Computed values

- amorphous SiO2 with a surface OH density of 4.1 nm⁻², band of the O-H stretch of hydrogen-bonded OH bonded to Si (the higher in wavenumber of 2 such; one mode per cell) at the reacting site after the step O-H* + Si(nPr)(OMe)3 → O-Si(OMe)3* + C3H8, 1.5 nm² supercell: r2SCAN+rVV10 (remark: one small patch, and a learned potential made the glass; the product may have lower forms) average length of the stretching bonds 0.978 Å, Cartesian IFC between the bonded atoms in the bond direction 41.6 eV/Å², HB length (H...O) 1.81 Å